| Crystal | Symmetry | Method | Remark | E_mix (ref. HgSnAs2 and HgSnBi2, both I-42d) [meV atom⁻¹] |
|---|---|---|---|---|
| Hg2Sn2BiAs3 | C2 | rSCAN | doubtful: it includes the strain energy of another functional's geometry | 19.35 |
| mercury tin bismuth arsenide (Hg2Sn2Bi3As) | C2 | DFT-PBEsol | doubtful: the cell and its end members may not have kept one structure | -6.579 |